Calculated properties

missing O atom with F added, near the boundary of amorphous Al$_{2}$O$_{3}$ on amorphous InGaZn$_{4}$O$_{7}$, a-Al$_{2}$O$_{3}$ side of interface 1, d = 1.9 Å; HSE (remark: one site in one model; a lower structure may be missing; not checked against measurements); binding energy E$_{b}$ referenced to an isolated F atom, positive for a bound state, for the Fermi level at the valence band maximum of amorphous InGaZn$_{4}$O$_{7}$: 2.50 eV; binding energy of F relative to a free F atom (positive if bound), Fermi level at midgap of amorphous InGaZn$_{4}$O$_{7}$: 3.74 eV; energy required to remove the F atom to a free atom, with the Fermi level at the CBM of amorphous InGaZn$_{4}$O$_{7}$: 4.98 eV
dissociation of adsorbed RhCl(PF₃)₂ into adsorbed Rh(PF₃)₂ and Cl on H-precovered Rh(111) (12.7 H atoms per nm²), 1.57 nm² cell; rev-vdW-DF2 (remark: this method missed its lab check on clean surfaces' barriers); activation energy from the adsorbed reactant: 0.28 eV; transition-state energy referenced to the vapour-phase reactant: -2.66 eV; difference in gas-referenced transition-state energy between the covered and clean surfaces (covered − clean): 0.59 eV